DFT results

r2SCAN with spin–orbit coupling run on C4H4N6O7 (P-1) finished: r2SCAN gap with SOC = 2.75 eV
r2SCAN+rVV10 run on C24H16F4I2N2 (P-1) finished: elastic tensor component C11 = 49.1 GPa, elastic tensor component C12 = 23.7 GPa, elastic tensor component C13 = 16.0 GPa, elastic tensor component C22 = 24.3 GPa, elastic tensor component C23 = 10.7 GPa, elastic tensor component C33 = 14.7 GPa
r2SCAN run on Sc8CTe3Se3 (R-3m) finished: shear modulus G = 42.1 GPa, E-modulus = 104 GPa, Poisson coefficient = 0.23, theoretical density = 4.71 g/cm³, bulk modulus (K) = 64.3 GPa, universal anisotropy index A^U = 0.41
r2SCAN run on Y3Pt2CuIn3 (P-62m) finished: elastic tensor component C11 = 161 GPa, elastic tensor component C12 = 63.3 GPa, elastic tensor component C13 = 85.2 GPa, elastic tensor component C33 = 119 GPa, elastic tensor component C44 = 61.8 GPa